Computed values

Formula; Symmetry; Theory; Result
La2PdAl3; R-3m; r²SCAN; "elastic stiffness constant C11 135 GPa; elastic stiffness constant C12 45.3 GPa; elastic stiffness constant C13 54.8 GPa; elastic stiffness constant C33 136 GPa; elastic stiffness constant C44 41.6 GPa; elastic stiffness constant C14 -6.9 GPa"
GdNiB5O10; P21/c; r2SCAN+U; "b-axis hole effective mass 6.6 mₑ; effective hole mass along the ab-plane normal 10 mₑ; hole effective mass along a 22 mₑ"
Li3VO4·8H2O; Pc; r2SCAN+rVV10; valence-band separation Ev1 − Ev2 0.00 eV
C8H10Br3NO8Pb; P-1; r2SCAN+rVV10; enthalpy of formation -0.66 eV atom⁻¹
CaSbF5; C2/c; r²SCAN; "size of the Sb NMR quadrupolar coupling CQ 143 MHz; highest zero-field quadrupole resonance frequency of the Sb nuclei 40.5 MHz"
PtGaF6; P-1; r²SCAN; enthalpy of formation -2.07 eV atom⁻¹
BaCa5; P-62m; r²SCAN; volume per atom 46.5 Å³/atom
Y2Pt6Ga; C2/m; r²SCAN; enthalpy of formation -1.06 eV atom⁻¹
C10H14B2Cl4MnN2O4; P-1; r2SCAN+rVV10; "nearest-neighbour bond length d(H–O) 0.98 Å; nearest-neighbour bond length d(N–H) 1.03 Å; nearest-neighbour bond length d(H–C) 1.08 Å; nearest-neighbour bond length d(B–O) 1.35 Å; C–C nearest-neighbor distance 1.38 Å; nearest-neighbour bond length d(H–Cl) 2.07 Å"
Sr3Ag9In2; Immm; r²SCAN; "ε″ (interband, 0.5 eV) 106; ε″ (interband, 0.75 eV) 69; ε″ (interband, 1 eV) 43; ε″ (interband, 1.25 eV) 25; ε″ (interband, 1.5 eV) 19; ε″ (interband, 2 eV) 11"
Ca3Ir2Sn4; C2/m; r²SCAN; "5d orbital population per Ir atom (occupied states) 8.4; mean energy of the filled iridium 5d states measured from the Fermi level -2.26 eV; 5s orbital population per Sn atom (occupied states) 1.6; mean energy of the filled tin 5s states measured from the Fermi level -7.54 eV; 5p orbital population per Sn atom (occupied states) 3.1; mean energy of the filled tin 5p states measured from the Fermi level -2.69 eV"
Ti4MoCo; Cmmm; r²SCAN; calculated band gap Eg 0.00 eV